Within DFT-PBEsol, LiHg [R-3m, rhombohedral] (remark: doubtful) is found to have a mean Fermi velocity of 10.87 10⁵ m/s.
Within DFT-PBE, hcp hafnium [P6₃/mmc, hexagonal] (remark: doubtful) is found to have a mean Fermi velocity of 3.648 10⁵ m/s.
Within DFT-PBEsol, FeCoPtNi [Pmmm, orthorhombic] ([001] axis strained uniaxially by -1.6%) (remark: doubtful) is found to have a mean Fermi velocity of 3.394 10⁵ m/s and a uniaxial stress, positive in tension of -3.803 GPa.
AgGaOTe [R3m] (at 2 GPa) was studied in DFT-PBE (remark: doubtful), where its mean Fermi velocity equals 6.381 10⁵ m/s.
Cd₂BiCl [R3m, rhombohedral] was studied in r²SCAN+D4 (remark: doubtful), where its mean Fermi velocity equals 3.465 10⁵ m/s.
CuIn [P4/mmm, tetragonal] was studied in DFT-PBE (remark: doubtful), where its mean Fermi velocity equals 11.10 10⁵ m/s.
Within DFT-PBE, ZnCu2 [I4/mmm] (remark: doubtful) is found to have a mean Fermi velocity of 11.78 10⁵ m/s.
Within TPSS, TaMoN₂ [P4/mmm, tetragonal] (constrained to the TaNbN₂ lattice) (remark: doubtful) is found to have a mean Fermi velocity of 5.474 10⁵ m/s.
zirconium nitride [P6₃/mmc, hexagonal] was studied in DFT-PBEsol (remark: doubtful), where its mean Fermi velocity equals 5.643 10⁵ m/s.
AuIn [Cmmm, orthorhombic] was studied in PBE+D3 (remark: doubtful), where its mean Fermi velocity equals 9.989 10⁵ m/s.
LiO [P42/mmc] was studied in DFT-PBE (remark: doubtful), where its mean Fermi velocity equals 2.883 10⁵ m/s.
Ag₃Sb [Pm-3m, cubic] was studied in r²SCAN+rVV10 (remark: doubtful), where its mean Fermi velocity equals 10.83 10⁵ m/s.
WMoN₂ [Pmm2, orthorhombic] ([100] axis strained uniaxially by +2%) was studied in DFT (LDA), where its mean Fermi velocity equals 5.122 10⁵ m/s.
Pb₃Si [P3m1, trigonal] was studied in rVV10 (remark: doubtful), where its mean Fermi velocity equals 5.271 10⁵ m/s.
IrAuAg2 [Pmm2] was studied in DFT (LDA) (remark: doubtful), where its mean Fermi velocity equals 4.051 10⁵ m/s.
Within DFT-PBE, TiCo2Hg [Fm-3m] (on the lattice of TiCo2Sn) is found to have a mean Fermi velocity of 2.712 10⁵ m/s and a largest spin moment on one atom of 0.000 μB.